First-principles data

* ScZrP2 (R-3m), +2.4% uniaxial strain along [0001]: LAK calculated E_g 0.00 eV
* LiLuPtGe (F-43m, no. 216): HSEsol calculated minimum direct band gap 1.188 eV, hole conductivity effective mass (directional harmonic mean) 0.202 mₑ
* Mn2Fe3Al3 (Pmmm): PBEsol+DMFT maximum long-time d-shell magnetic moment in the paramagnetic phase 2.657 μ_B, largest instantaneous d-shell magnetic moment 3.041 μ_B
* TaMn2In (P4/mmm, no. 123): HSE06 (remark: doubtful: it includes the strain energy of another functional's geometry) E_f 0.25 eV/atom
* Ga5AlN2Sb4 (C2, no. 5): PBEsol density of states within about 0.4 eV of the Fermi energy 0.178 states/eV per atom
* TiSn3S7Se (R3m, no. 160), +1% [0001] uniaxial strain: PET-MAD-S 1.6 (machine-learned potential) mean atomic volume 23.4 A^3/atom
* Mn2RuPd6 (Fmmm, no. 69): SevenNet-0 (machine-learned potential) mean atomic volume 14.2 A^3/atom
* Mg2Al2MnS6 (C2/m, no. 12): r²SCAN density 2.956 g/cm3, average nearest-neighbour interatomic distance 2.435 Å, cell length a 6.132 Å, b 10.81 Å, lattice parameter c 6.281 Å, ∠(a, c) of the conventional cell 109.2 °